Simulation summary

1. BaCaMo2O8 (I-4): hybrid DFT (HSE06) E_form -2.6 eV/atom
2. Ge2 Hf1 Mo1 (#166): TPSS E_form -0.1 eV/atom
3. ordered Al1.5Ga0.5NP (#35): r²SCAN+SOC (remark: doubtful: it includes the strain energy of another functional's geometry) E_form -0.7 eV/atom
4. Hf1 Pt1 Se6 Ti1 (#156): DFT (r2SCAN) (remark: doubtful: it includes the strain energy of another functional's geometry) E_form -1.1 eV/atom
5. Ir1 Ti1 (#65): DFT (r2SCAN) E_form -1.0 eV/atom
6. Ba2 Pd1 (#139): AM05 E_form -0.3 eV/atom
7. Ge1 In1 Sr1 (#12): optB86b-vdW (remark: doubtful: it includes the strain energy of another functional's geometry) E_form -0.5 eV/atom
8. Au1 Os1 Ru1 Sc3 (#139): DFT (r2SCAN) E_form -0.7 eV/atom
9. TaWMo2S8 (P3m1): DFT (LDA) E_form -1.1 eV/atom
10. Mg1 O2 Sr1 (#141): RPA@r²SCAN E_form -2.8 eV/atom
11. InGaPSb (P21/m): hybrid DFT (HSE06) E_form 0.0 eV/atom
12. MoCu3 (Pmmm): PET-OMat-S (machine-learned potential) E_form 0.2 eV/atom